Pr5Si3 in I4/mcm / r²SCAN / total magnetic moment without the 4f contribution: 0.95 μB per formula unit / magnetisation excluding the 4f contribution: 0.050 T / degree of spin polarisation at the Fermi energy in per cent (4f moments omitted): 39
NaTl(SO4)2 in C2/m / r²SCAN / mean atoms-in-molecules (AIM) basin volume for Na: 8.8 Å3 / mean atoms-in-molecules (AIM) basin volume for Tl: 15.1 Å3 / mean atoms-in-molecules (AIM) basin volume for S: 3.6 Å3 / mean atoms-in-molecules (AIM) basin volume for O: 16.0 Å3
LaRh4As3 in P4/mmm / r²SCAN / ρλ along the worst axis: 22.8 ×10⁻¹⁶ Ω m²
Sc2HI3 in C2/m / r2SCAN+rVV10 / formation energy: -1.1 eV per atom